First-principles data

Acetic acid adsorbed on amorphous SiO2 with 4.1 OH/nm² (1.45 nm² cell, gas at 10 Pa) was studied in transition-state theory on ωB97M-V//r²SCAN+rVV10 (remark: not checked against measurements; one patch of a glass that a learned potential made; the slab has a lower form), where its log10(equilibrium coverage) of the molecularly adsorbed species at 250 °C, as a fraction of sites and with reactions neglected equals -4.1.